First-principles data

crystal & symmetry & system & theory & effective mass of electrons [mₑ] \\
\hline
Al5GaP5As & P3m1, No. 156 & biaxial ε_∥ = -1.2%, (0001) plane & HSE06 & 0.32 \\